Calculated properties

Sr3Hf2O7 [Ccce], (001) slab, 2 O termination above Sr3Hf2O3 by r2SCAN → calculated surface band gap 4.13 eV
RhSn2 [Cmce], (311) slab, Sn termination above 2 Sn by r2SCAN → WF 4.47 eV
xenotime yttrium(III) phosphate, Zr-for-Y substitution by r2SCAN with HSE06 band edges → free-to-bound emission linewidth at 300 K (hole capture in charge state 0) 0.71 eV
lithium hexathiohypodiphosphate [P-3m1], Cl-for-S substitution, 6i site at (0.23, 0.77, 0.24) by HSE06 → (+1/0) charge transition level above the VBM 1.88 eV, (+1/0) charge transition level below the CBM 1.85 eV, (0/-1) charge transition level above the VBM 1.90 eV, (0/-1) charge transition level below the CBM 1.83 eV
Y2WO6 [P212121], Y vacancy, site 4a at 0.02 0.1 0.47 by HSE06 → (-2/-3) charge transition level above the VBM 1.90 eV, (-2/-3) charge transition level below the CBM 3.08 eV
ordered Cd0.5Zn0.5Se [I-42d], (110) slab, Se termination above CdZn by r2SCAN+rVV10 → azimuthally averaged tensile surface stress 0.3 N/m
Au2Ge [Pbcn] by r2SCAN → calculated band gap 0.00 eV
sodium lutetium sulfide [R-3m], Mg-for-Lu substitution by HSE06 → (+1/-1) charge transition level above the VBM 0.42 eV, (+1/-1) charge transition level below the CBM 2.85 eV
MgZnO2 [P3m1], (10-10) surface, ending in ZnO over MgO, from the bulk band edges by r2SCAN → ionization energy 6.56 eV
Rb2CuBr2Cl2 [Cmce], (100) surface, ending in Br over Rb by r2SCAN+rVV10 → azimuthally averaged tensile surface stress 0.1 N/m
BaPd2Se4 [P2_1/m], (001) slab, BaSe termination above Se, from the bulk band edges by HSE06 → EA 2.71 eV
Ta6O13(TeO3)2 [P63/m], interstitial Te, in the growth that favours it most by r2SCAN+rVV10 with HSE06 band edges (remark: further charges may be stable) → charge-state +4 formation energy (E_F at the VB maximum) -6.88 eV, charge-state +3 formation energy (E_F at the VB maximum) -4.61 eV, charge-state +2 formation energy (E_F at the VB maximum) -2.63 eV, charge-state +1 formation energy (E_F at the VB maximum) 0.28 eV, charge-state 0 formation energy (E_F at the VB maximum) 2.81 eV, charge-state -1 formation energy (E_F at the VB maximum) 5.52 eV
ScAlN2 [Pmc21], interstitial H, in the growth that favours it most by r2SCAN with HSE06 band edges → midgap formation energy 1.46 eV
Cu2ZnSi0.667Ge0.333Te4 [I-42m], random solid solution by r2SCAN+rVV10 → alloy formation energy relative to the end members 0.3 meV atom⁻¹, regular solution parameter Ω 0.011 eV per shared site, volumetric mass density 5.87 g/cm^3, excess volume over the linear Vegard interpolation between end members 0.0 %
Zn3Mo2O9 [P2_1/m], (100) slab, O termination above Mo and, on the other side, 2 O termination above O, Zn and Mo by r2SCAN → surface energy averaged over both terminations 0.53 J m⁻², E_SS − E_V (filled surface states) 0.19 eV, mean surface stress (f_xx + f_yy)/2 (tension positive) 0.7 N/m
spinel Y2ZnSe4, (111) slab, a half-occupied layer of Y termination above Zn by r2SCAN+rVV10 → azimuthally averaged tensile surface stress -0.4 N/m